Computed values

Calculations on GaRhSr (#129) with MACE-MPA-0 (machine-learned potential) (remark: without LO-TO splitting) yield an ω_max(Γ) of 209 cm-1.

Calculations on SrCs2F4 (#139) with PBEsol (remark: doubtful) yield a hole effective mass mh* harmonically averaged over directions of 3.726 m_e.

Calculations on ZnCdLi2As2 (#160) with r2SCAN yield a ΔEf of -0.61 eV atom⁻¹.

Calculations on MgSn (P-6m2) (on the lattice of InSn) with PBEsol (remark: doubtful) yield a mean Fermi velocity ⟨vF⟩ of 12.29 10⁵ m/s.